a-Al2O3 slab with 7.2 surface OH per nm², reaction [C2H5O]* + Mo(NtBu)2(NMe2)2 → NMe2* + [C2H5O]Mo(NtBu)2(NMe2) (Mo(NtBu)2(NMe2)2 = bis(tert-butylimido)bis(dimethylamido)molybdenum) at a full inhibitor layer of ethanol (bound by EtOH + OH* → C2H5O* + H2O; 5.4 per nm²), less one molecule per cell,, 1.11 nm² surface unit cell, gas-phase pressure of 10 Pa by transition-state theory on rev-vdW-DF2//r2SCAN+rVV10 (remark: not checked against measurements; crowded by its periodic images; from a constrained structure, not a true saddle; one patch of a glass that a learned potential made; the constraint may raise the top; the slab has a lower form; with estimated vibrations) => kB T² d ln k/dT for the reaction from the adsorbed state at 250 °C 1.89 eV, log10 of the first-order rate constant for reaction of the adsorbed species, in s⁻¹, at 250 °C -10.1
a-SiO2 slab with 4.1 surface OH per nm², reaction O-[C6H12BO2]* + MoO2Cl2 → O-MoOCl2(O[C6H12BO2])* at a full inhibitor layer of pinacolborane (bound by HBpin + H* → BC6H12O2* + H2; 2.8 per nm²), 1.45 nm² surface unit cell, gas-phase pressure of 10 Pa by transition-state theory on r2SCAN+rVV10 (remark: not checked against measurements; an unconfirmed saddle; one patch of a glass that a learned potential made; the reference layer relaxed to a lower form; the slab has a lower form; with estimated vibrations) => kB T² d ln k/dT for the reaction from the adsorbed state at 400 °C 1.05 eV, log10(ν / s⁻¹) of the reaction out of the adsorbed state at 400 °C 12.4, log10 of the first-order rate constant for reaction of the adsorbed species, in s⁻¹, at 400 °C 4.5, log10(k_−1/s⁻¹) for the reverse step at 400 °C 7.1, base-10 logarithm of the per-site forward rate in s⁻¹ at 400 °C, assuming no reverse reaction -5.4
a-Si3N4 with an areal density of 4.3 per nm² for NH2 and 4.3 per nm² for NH, reaction N-H* + Ru(EtCp)2 → N-Ru(EtCp)* + EtCpH (Ru(EtCp)2 = bis(ethylcyclopentadienyl)ruthenium) at a full inhibitor layer of pivalic acid (bound by tBuCOOH + NH2* → C5H9O2* + NH3; 3.4 per nm²), less one molecule per cell,, 1.16 nm² surface unit cell, gas-phase pressure of 10 Pa by transition-state theory on HSE06-D3(BJ)//r2SCAN+rVV10 (remark: not checked against measurements; a higher saddle may lie on the way; its edge-sharing tetrahedra may be unusually reactive; one patch of a glass that a learned potential made; the slab has a lower form; with estimated vibrations) => kB T² d ln k/dT for the reaction from the adsorbed state at 250 °C 4.29 eV, log10 of the first-order rate constant for reaction of the adsorbed species, in s⁻¹, at 250 °C -28.4, log10(k_−1/s⁻¹) for the reverse step at 250 °C 7.9, log10 of the reaction probability at 250 °C -39.5
hydroxylated (0001) surface of wurtzite ZnO with 5.6 bridging OH groups per nm², reaction Hf(NMe2)4 → Hf(NMe2)3* + NMe2* (with further changes of bonds; Hf(NMe2)4 = tetrakis(dimethylamido)hafnium), 1.08 nm² surface unit cell, gas-phase pressure of 10 Pa by transition-state theory on rev-vdW-DF2//r2SCAN+rVV10 (remark: this method missed its lab check on sticking probabilities; crowded by its periodic images; includes a rearrangement of the surface; the polar slab has an unscreened field; the saddle may be that of another motion; with estimated vibrations) => kB T² d ln k/dT for the reaction from the adsorbed state at 250 °C 0.31 eV, log10 of the first-order rate constant for reaction of the adsorbed species, in s⁻¹, at 250 °C 9.4
clean W(110), reaction Hf(MeCp)2Me(OMe) → C14H19HfO* + H* (by C-H scission; Hf(MeCp)2Me(OMe) = methoxo(methyl)bis(methylcyclopentadienyl)hafnium) at a full inhibitor layer of aniline (bound by aniline → C6H6N* + ½ H2; 2.0 per nm²), 1.48 nm² surface unit cell, gas-phase pressure of 10 Pa by transition-state theory on optB88-vdW//r2SCAN+rVV10 (remark: not checked against measurements; with estimated vibrations) => kB T² d ln k/dT for the reaction from the adsorbed state at 250 °C 0.61 eV, log10 of the first-order rate constant for reaction of the adsorbed species, in s⁻¹, at 250 °C 4.8, log10(k_−1/s⁻¹) for the reverse step at 250 °C 7.1, log10 of the reaction probability at 250 °C -3.5
Cu2O(100) with 5.6 bridging OH per nm² (a model of copper's native oxide), reaction O-H* + HfCl4 → O-HfCl3* + HCl at a full inhibitor layer of (dimethylamino)trimethylsilane (bound by SiMe3(NMe2) + H* → SiC3H9* + C2H7N; 2.8 per nm²), less one molecule per cell,, 1.43 nm² cell, gas at 10 Pa by transition-state theory on r2SCAN+rVV10 (remark: not checked against measurements; with estimated vibrations) => kB T² d ln k/dT for the reaction from the adsorbed state at 250 °C 0.93 eV, log10(ν / s⁻¹) of the reaction out of the adsorbed state at 250 °C 13.1, log10 of the first-order rate constant for reaction of the adsorbed species, in s⁻¹, at 250 °C 4.1, log10(k_−1/s⁻¹) for the reverse step at 250 °C 11.4, log10 of the reaction probability at 250 °C 0.0
bare TiN(100), reaction [CH3O]* + Ru(PhEt)(Et-chd) → [CH3O]Ru(PhEt)* + Et-chd (Ru(PhEt)(Et-chd) = (1-ethyl-1,4-cyclohexadiene)(ethylbenzene)ruthenium) at a full inhibitor layer of trimethoxy(propyl)silane (bound by Si(nPr)(OMe)3 → SiC5H13O2* + CH3O*; 1.7 per nm²), 1.78 nm² cell, gas at 10 Pa by transition-state theory on r2SCAN+rVV10 (remark: not checked against measurements; a spectator ligand has slipped on or left its metal; from a constrained structure, not a true saddle; its electronic state is in doubt; with estimated vibrations) => kB T² d ln k/dT for the reaction from the adsorbed state at 250 °C 2.37 eV, log10(ν / s⁻¹) of the reaction out of the adsorbed state at 250 °C 13.9, log10 of the first-order rate constant for reaction of the adsorbed species, in s⁻¹, at 250 °C -8.9
a-HfO2 slab with 6.7 surface OH per nm², reaction O-H* + MoCl5 → O-MoCl4* + HCl at a full inhibitor layer of bis(dimethylamino)dimethylsilane (bound by SiMe2(NMe2)2 + H* → SiC4H12N* + C2H7N; 1.7 per nm²), 1.19 nm² surface unit cell, gas-phase pressure of 10 Pa by transition-state theory on rev-vdW-DF2//r2SCAN+rVV10 (remark: not checked against measurements; from a constrained structure, not a true saddle; one patch of a glass that a learned potential made; with estimated vibrations) => kB T² d ln k/dT for the reaction from the adsorbed state at 400 °C 0.26 eV, log10 of the first-order rate constant for reaction of the adsorbed species, in s⁻¹, at 400 °C 8.7, log10 of the reaction probability at 400 °C -4.5
clean Cu(111), reaction Ru(EtCp)2 → C14H17Ru* + H* (by C-H scission; Ru(EtCp)2 = bis(ethylcyclopentadienyl)ruthenium) at a full inhibitor layer of benzotriazole (bound by benzotriazole → C6H4N3* + ½ H2; 4.7 per nm²), less one molecule per cell,, 1.48 nm² surface unit cell, gas-phase pressure of 10 Pa by transition-state theory on r2SCAN+rVV10 (remark: not checked against measurements; the inhibitors move aside, over an unknown barrier; with estimated vibrations) => kB T² d ln k/dT for the reaction from the adsorbed state at 250 °C 2.47 eV, log10(ν / s⁻¹) of the reaction out of the adsorbed state at 250 °C 13.9, log10 of the first-order rate constant for reaction of the adsorbed species, in s⁻¹, at 250 °C -10.0, log10(k_−1/s⁻¹) for the reverse step at 250 °C 8.0, log10 of the reaction probability at 250 °C -22.7
wurtzite CoO(0001) with 5.7 bridging OH per nm² (a model of cobalt's native oxide), reaction O-H* + Hf(NMe2)4 → O-Hf(NMe2)3* + HNMe2 (Hf(NMe2)4 = tetrakis(dimethylamido)hafnium) at a full inhibitor layer of acetic acid (bound by AcOH + OH* → C2H3O2* + H2O; 5.7 per nm²), less one molecule per cell,, 1.40 nm² cell, gas at 10 Pa by transition-state theory on rev-vdW-DF2//r2SCAN+rVV10 (remark: not checked against measurements; this method nearly closes the oxide's gap; with estimated vibrations) => kB T² d ln k/dT for the reaction from the adsorbed state at 250 °C 1.37 eV, log10 of the first-order rate constant for reaction of the adsorbed species, in s⁻¹, at 250 °C -5.2, log10(k_−1/s⁻¹) for the reverse step at 250 °C 5.1, log10 of the reaction probability at 250 °C -18.7
a-Ta2O5 slab with 4.7 surface OH per nm², reaction C5H7O2* + H2 → Hacac + H* at a full inhibitor layer of acetylacetone (enol) (bound by Hacac + OH* → C5H7O2* + H2O; 3.1 per nm²), 1.27 nm² surface unit cell, gas-phase pressure of 10 Pa by transition-state theory on r2SCAN+rVV10 (remark: this method missed its lab check on layers' densities and losses; one patch of a glass that a learned potential made; the slab has a lower form) => kB T² d ln k/dT for the reaction from the adsorbed state at 250 °C 1.12 eV, log10(ν / s⁻¹) of the reaction out of the adsorbed state at 250 °C 10.3, log10 of the first-order rate constant for reaction of the adsorbed species, in s⁻¹, at 250 °C -0.5, log10(k_−1/s⁻¹) for the reverse step at 250 °C 13.0, Arrhenius activation energy for product desorption into the gas phase at 250 °C 1.10 eV, log10 of the pre-exponential factor for product desorption in s⁻¹ at 250 °C 19.1
clean Mo(110), reaction SiMe2(NMe2)2 → C6H17N2Si* + H* (by C-H scission; SiMe2(NMe2)2 = bis(dimethylamino)dimethylsilane), 1.12 nm² surface unit cell, gas-phase pressure of 10 Pa by transition-state theory on rev-vdW-DF2//r2SCAN+rVV10 (remark: this method missed its lab check on sticking probabilities; crowded by its periodic images; with estimated vibrations) => kB T² d ln k/dT for the reaction from the adsorbed state at 250 °C 0.23 eV, log10 of the first-order rate constant for reaction of the adsorbed species, in s⁻¹, at 250 °C 11.0